DFT results

## (010)-oriented Ti2Pd3 surface (Cmcm, no. 63), 9.4 Å thick
hybrid DFT (HSE06) results
density of states within about 0.4 eV of the Fermi level: 0.614 states/eV per atom

## Y3Pt2Ni (P2_1/m, no. 11)
BEEF-vdW results
density of states within about 0.4 eV of the Fermi level: 0.657 states/eV per atom

## Pd5In (R32), neutral In vacancy, 24-atom cell
DFT (PBEsol) results
density of states within about 0.4 eV of the Fermi level: 1.366 states/eV per atom

## CoPd2Ni5 (R3m), Ag substituting for Ni (site 4 of 5), 5% Ag
DFT (r2SCAN) results
density of states within about 0.4 eV of the Fermi level: 1.050 states/eV per atom
spin polarisation near the Fermi level: -73.56 %
net spin moment of the cell: 23.78 μB
largest spin moment on one atom: 2.016 μB